We ran r2SCAN shifted to the HSE06 gap on orthorhombic Y2(CN2)NBr (Cmmm) and found that its na(589 nm) is 2.23, its RI at 589 nm (along b) is 2.34 and its n (E ∥ c, λ = 589 nm) is 2.19.
When PrPoCl (P4/nmm) is calculated with r2SCAN+rVV10 shifted to the HSE06 gap, the ordinary refractive index at 589 nm is 3.82 and the n (E ∥ c, λ = 589 nm) is 3.23.
We ran r2SCAN+rVV10 shifted to the HSE06 gap on monoclinic HgPdBr6 (C2/m) and found that its RI at 589 nm (along b) is 2.27, its refractive index at 589 nm for light polarized at 44° to a is 2.51 and its refractive index at 589 nm at 24° to the c axis is 4.34.
We ran r2SCAN shifted to the HSE06 gap on monoclinic Cs2CaV2O7 (P2_1/c) and found that its refractive index along c* at a wavelength of 589 nm is 1.80, its na(589 nm) is 1.90 and its RI at 589 nm (along b) is 1.91.
When InUBr5 (C2/c) is calculated with r2SCAN+U shifted to the HSE06 gap, the refractive index at 589 nm at 11° to the c axis is 1.94, the RI at 589 nm (along b) is 2.05 and the refractive index at 589 nm for light polarized at 35° to a is 2.10.
When trigonal Rb3NpTi2O8 (P-3m1) is calculated with r2SCAN shifted to the HSE06 gap, the ordinary refractive index at 589 nm is 1.85 and the n (E ∥ c, λ = 589 nm) is 1.91.
When monoclinic Ho(SO4)(OH) (P2_1/c) is calculated with r2SCAN shifted to the HSE06 gap, the RI at 589 nm (along b) is 1.71, the refractive index at 589 nm for light polarized at 57° to a is 1.72 and the refractive index at 589 nm at 15° to the c axis is 1.72.
When Na4NpO5 (I4/m) is calculated with r2SCAN shifted to the HSE06 gap, the ordinary refractive index at 589 nm is 1.88 and the n (E ∥ c, λ = 589 nm) is 1.80.
When monoclinic InHS (C2/m) is calculated with r2SCAN+rVV10 shifted to the HSE06 gap, the RI at 589 nm (along b) is 2.39, the refractive index at 589 nm for light polarized at 4° to a is 2.41 and the RI at 589 nm (close to the ab-plane normal) is 2.50.
We ran r2SCAN shifted to the HSE06 gap with spin–orbit coupling on K2PbP2O7 (P-1) and found that its refractive index at 589 nm at 10° to the c axis is 1.72, its refractive index at 589 nm for light polarized at 20° to a is 1.75 and its RI at 589 nm (vibration direction 33° from b) is 1.76.
When monoclinic KCoRuCl6 (C2) is calculated with r2SCAN+U+rVV10 shifted to the HSE06 gap, the refractive index at 589 nm at 10° to the c axis is 1.87, the refractive index at 589 nm for light polarized at 11° to a is 1.98 and the RI at 589 nm (along b) is 2.02.
We ran r2SCAN shifted to the HSE06 gap with spin–orbit coupling on LiAgAt2 (P3m1) and found that its ordinary refractive index at 589 nm is 2.36 and its n (E ∥ c, λ = 589 nm) is 2.37.
We ran r2SCAN+U+rVV10 shifted to the HSE06 gap on monoclinic WH2Br6 (C2/c) and found that its refractive index at 589 nm at 37° to the c axis is 2.06, its RI at 589 nm (along b) is 2.34 and its refractive index at 589 nm for light polarized at 31° to a is 2.44.
We ran r2SCAN shifted to the HSE06 gap on hexagonal KBaLaF6 (P-6) and found that its ordinary refractive index at 589 nm is 1.53 and its n (E ∥ c, λ = 589 nm) is 1.54.
We ran r2SCAN shifted to the HSE06 gap with spin–orbit coupling on rhombohedral BaMgBiI (R-3m) and found that its ordinary refractive index at 589 nm is 3.32 and its n (E ∥ c, λ = 589 nm) is 3.28.
When tetragonal YAgMo2O8 (I-4m2) is calculated with r2SCAN shifted to the HSE06 gap, the ordinary refractive index at 589 nm is 2.08 and the n (E ∥ c, λ = 589 nm) is 2.17.
We ran r2SCAN+rVV10 shifted to the HSE06 gap on rhombohedral Y2GeI2 (R-3m) and found that its ordinary refractive index at 589 nm is 2.64 and its n (E ∥ c, λ = 589 nm) is 3.27.
We ran r2SCAN+U shifted to the HSE06 gap on tetragonal Ra3Fe2O6 (I4/mmm) and found that its ordinary refractive index at 589 nm is 2.20 and its n (E ∥ c, λ = 589 nm) is 2.13.
We ran r2SCAN shifted to the HSE06 gap on monoclinic NaBiB2O5 (C2) and found that its RI at 589 nm (along b) is 1.76, its refractive index at 589 nm at 40° to the c axis is 1.78 and its refractive index at 589 nm for light polarized at 38° to a is 1.87.
When rhombohedral LiCePo2 (R-3m) is calculated with r2SCAN+rVV10 shifted to the HSE06 gap, the ordinary refractive index at 589 nm is 3.64 and the n (E ∥ c, λ = 589 nm) is 3.44.
We ran r2SCAN+rVV10 shifted to the HSE06 gap on monoclinic MgAsS2Br (C2/m) and found that its refractive index at 589 nm at 37° to the c axis is 2.46, its RI at 589 nm (along b) is 3.15 and its refractive index at 589 nm for light polarized at 37° to a is 3.19.
We ran r2SCAN shifted to the HSE06 gap on monoclinic CdGaSbO5 (C2/c) and found that its refractive index at 589 nm at 10° to the c axis is 1.91, its index of refraction at 589 nm approximately perpendicular to the bc-plane is 1.94 and its RI at 589 nm (along b) is 1.95.
When BaV(SO4)2 (R-3) is calculated with r2SCAN+U shifted to the HSE06 gap, the ordinary refractive index at 589 nm is 1.72 and the n (E ∥ c, λ = 589 nm) is 1.69.
When monoclinic Rb3LiCe2Se6 (C2/m) is calculated with r2SCAN+rVV10 shifted to the HSE06 gap, the refractive index along c* at a wavelength of 589 nm is 2.53, the na(589 nm) is 3.20 and the RI at 589 nm (along b) is 3.21.